DFT results

β-Si<sub>3</sub>N<sub>4</sub>(0001) surface with 6.0 NH<sub>2</sub>/nm² and 6.0 NH/nm², reaction N-HfCl3* + NH3 + NH3 → N-HfCl2(NH2)* + NH3·HCl (co-reactant's ligand exchange; following N-H* + HfCl4 → N-HfCl3* + HCl; the grafted Hf is bonded to one N and three NH2 of the surface), 1.50 nm² cell; r2SCAN+rVV10 (remark: this method missed its lab check on barriers); energy barrier measured from the adsorbed state: 0.57 eV; energy of the transition state above the separated reactants: -0.37 eV; activation energy of the reverse reaction starting from an intermediate: 0.43 eV
single-silanol-terminated (101) surface of α-cristobalite SiO<sub>2</sub> with a hydroxyl density of 4.9 nm⁻², etch step (*O)3SiF + CF4(g) → (*O)2SiF2 + *OCF3 (CF4 breaking the Si-O back bond), 1.63 nm² cell; RPBE//r2SCAN+rVV10 (remark: r2SCAN+rVV10 missed its lab check on barriers); activation energy E<sub>a</sub> with respect to the adsorbed reactant state: 3.73 eV; ΔE<sub>TS</sub> vs. isolated reactants: 3.86 eV; E<sub>a</sub> (reverse): 2.44 eV; overall forward barrier (maximum energy rise between any two states in reaction order): 3.86 eV
Si(111) with one H on each top Si atom, etch step (*Si)SiF3 + HF(g) → *SiH + SiF4(g) (HF breaking the last Si-Si back bond; once the site has reacted with 2 HF), 1.15 nm² cell; ωB97M-V//r2SCAN+rVV10 with a CCSD(T) cluster correction (remark: r2SCAN+rVV10 missed its lab check on barriers); energy barrier from the adsorbed state: 1.88 eV; ΔE<sub>TS</sub> (relative to the separated reactants): 1.67 eV; activation energy of the reverse reaction, measured from the adsorbed products: 3.74 eV
unpassivated Cu(100) surface, reaction MoO2Cl2 → MoO2Cl* + Cl* (dissociative adsorption), 1.01 nm² cell; RPBE//r2SCAN+rVV10 (remark: r2SCAN+rVV10 missed its lab check on barriers); energy barrier measured from the adsorbed state: 0.15 eV; energy of the transition state above the separated reactants: 0.18 eV; energy barrier of the reverse step: 0.15 eV
H-terminated Si<sub>0.5</sub>Ge<sub>0.5</sub>(001)-(2×1) apart from the reaction site, pseudomorphically strained to Si (−2.0%), reaction Cl* + H* → HCl(g) (recombinative desorption) at neighbouring atoms of two dimers in one row (Ge-Cl and Ge-H), 2.36 nm² cell; HSE06-D3(BJ)//r2SCAN+rVV10 (remark: r2SCAN+rVV10 missed its lab check on barriers; a state with two lone dangling bonds may have a lower, spin-polarized form; no saddle was found; one random arrangement of the alloy); E<sub>act</sub>: 2.48 eV; overall energy barrier including desorption (largest rise from any state to a later one): 2.48 eV
clean TiN(100), reaction W(CO)6 → W(CO)5* + CO* at a full inhibitor layer of butanethiol (bound by BuSH → C4H9S* + ½ H2; 5.6 per nm²), 1.78 nm² cell; optB88-vdW//r2SCAN+rVV10 (remark: not checked against measurements; from a constrained structure, not a true saddle; its electronic state is in doubt; the inhibitors move aside, over an unknown barrier; the reference layer relaxed to a lower form); reaction barrier from the adsorbed state: 5.63 eV
otherwise H-terminated 4H-SiC(000-1) with bilayer steps, reaction Cl* + H* → HCl(g) (recombinative desorption) at two neighbouring atoms of a step's edge (Si-Cl and Si-H), 2.62 nm² cell; HSE06-D3(BJ)//r2SCAN+rVV10 (remark: r2SCAN+rVV10 missed its lab check on barriers; a spin crossing wasn't calculated; no saddle was found); E<sub>act</sub>: 4.32 eV